First-principles data

rev-vdW-DF2 run on 6-atom Ag cluster on hydroxylated monoclinic HfO2(-111), with 2.3 terminal OH and 2.3 bridging OH per nm², unreacted with the surface (remark: the same calculation in r2SCAN+rVV10 missed its lab check) finished: heaped or upright minus flat-lying energy difference = -0.35 eV
r2SCAN+rVV10 run on Q³ α-cristobalite SiO2(101) surface (4.9 SiOH nm⁻²), band of the skeletal bend at CH bonded to two C and Hf (mixed with the bend of CH bonded to two C and Hf; skeletal bend at Hf bonded to 11 C and O; the higher in wavenumber of 2 such; 4 modes per cell) at the reacting site after the step O-H* + HfCp2Me2 → O-Hf(C5H5)2Me* + CH4, 1.6 nm² cell (remark: the product may have lower forms) finished: contrib. of named motion to band = 59 %